r2SCAN meta-GGA predicts that V substituting for Mo in TiMoAl4 in I-4m2 (1 in 4) has a substitutional energy of -0.16 eV.
r2SCAN meta-GGA predicts that a (10-10) film of ZrAuIn (about 12 Å thick (on the ordered crystal's own axes), with Cu for the outermost Au) has a work function φ of 3.75 eV.
PET-MAD-S 1.6 (machine-learned potential) gives Ta12Sn3Au in Fm-3 a polycrystalline shear wave velocity of 1.919 km s⁻¹ and an elastic-constant Debye temperature T_D of 243.7 K.
rVV10 predicts that Zn_{Si} (6-fold site) in Zr2Ni12Si7 in #147 (sublattice concentration 1/14) (remark: doubtful: the average over energy may be far from the value at the Fermi level itself, and can even change the other way) has an electronic density of states near the Fermi level (within about 0.4 eV) of 0.541 states/eV per atom.
HSE06 hybrid DFT predicts that Zr_{Y} in hcp yttrium (sublattice concentration 1/36) has an electronic density of states near the Fermi level (within about 0.4 eV) of 1.392 states/eV per atom.
HSE06 hybrid DFT predicts that a (100)-oriented Rh2PdSi2 surface in #127 (d_slab = 13.8 Å) has a computed E_gap of 0.00 eV.
r2SCAN meta-GGA predicts that the (11-20) surface of CdIn4Sb4S in R3m (4.5 Å film) has a conduction band minimum below the vacuum level of 3.64 eV.
HSE06 hybrid DFT gives neutral Mg_{i} in SrMg4AgZn2 in #166 (32 atoms per supercell, pure elements as reference) (remark: doubtful: it includes the strain energy of another functional's geometry) a formation energy of 0.77 eV.
r2SCAN meta-GGA gives neutral V_{C} (site 1 of 2) in Sc2C3N6 in #12 (33-atom simulation cell) a computed widest DOS gap near the Fermi level E_F of 1.907 eV and a computed ε(lowest unoccupied) − ε(highest occupied) of 0.097 eV.
HSE06 hybrid DFT predicts that a (010)-oriented MgHgZnS3 surface in #44 (d_slab = 6.0 Å) has a surface formation energy of 0.45 J m⁻².
r2SCAN meta-GGA predicts that a neutral Zn vacancy in Pd9AgZn2 in P4/mmm (48-atom cell) has an average displacement of first-nearest-neighbor atoms away from the defect site of -0.017 angstrom and a maximum displacement of a host atom from its unrelaxed position of 0.023 angstrom.
r2SCAN meta-GGA gives a (101)-oriented BaMgAsH surface in #129 (d_slab = 11.9 Å) a computed E_gap of 1.75 eV.
SOGGA predicts that Bi_{Sn} in Ba2ZrSnO6 in #225 (sublattice concentration 1/4) has a substitutional energy of 3.31 eV.
PET-OMAD-S (machine-learned potential) gives RhPt2Al3 in #123 (remark: without LO-TO splitting) a highest phonon wavenumber at q = 0 (without LO–TO splitting) of 344 cm-1.
HSE06 hybrid DFT gives neutral V_{In} (4-fold site) in BaPtPdIn2 in #129 (30 atoms per supercell, pure elements as reference) (remark: doubtful: it includes the strain energy of another functional's geometry) a formation energy of 1.90 eV.
vdW-DF-cx gives a (100)-oriented TiIrCoGe surface in #119 (d_slab = 9.6 Å) a work function φ of 3.89 eV.
DFT (PBEsol) predicts that Hf2Au2In in #136 has an electronic density of states near the Fermi level (within about 0.4 eV) of 0.557 states/eV per atom, a VRH shear modulus G of 63.73 GPa, a VRH Young's modulus of 167.2 GPa, an elastic stiffness c11 of 208.8 GPa, an elastic stiffness c12 of 107.9 GPa and an elastic stiffness c13 of 115.3 GPa.
HSE06 hybrid DFT gives CsRb2Mg12As9 in #65 a cell volume per atom of 26.5 Å^3/atom.
r2SCAN meta-GGA gives Mg4Pd3 in R-3 a lattice parameter along the a axis of 11.96 angstrom and a lattice parameter c of 5.543 angstrom.
DFT (PBEsol) gives Fe substituting for Ir in ullmannite-type IrSbSe in P213 (1 in 8) a substitutional energy of 1.10 eV.
DFT (PBEsol) predicts that a (11-20)-oriented CuAlF6 surface in #148 (d_slab = 7.3 Å) has a net magnetic moment μ of 0.08 μ_B/atom.
mBEEF gives Sn_{Al} in H-phase Ti2AlC (5.56% Sn doping) an electronic density of states near the Fermi level (within about 0.4 eV) of 0.375 states/eV per atom.
HSE06 hybrid DFT gives Ga6NP5 in #156 a computed widest DOS gap near the Fermi level E_F of 0.391 eV and a computed ε(lowest unoccupied) − ε(highest occupied) of 0.391 eV.
HSE12s gives Hf_{Zr} in a sheet of ZrSe2I2 (25% Hf doping) a conduction band minimum below the vacuum level of 4.24 eV.